Computed values

ligand-exchange pathway from BBr<sub>3</sub> + SiH<sub>2</sub>Cl<sub>2</sub> to BBr<sub>2</sub>Cl + SiH<sub>2</sub>BrCl in the gas phase / ωB97X-D3(BJ) / ΔS of reaction at 1 bar and 298 K: 15.1 J/(mol K) / ZPE contribution to the enthalpy of reaction: 0.3 kJ/mol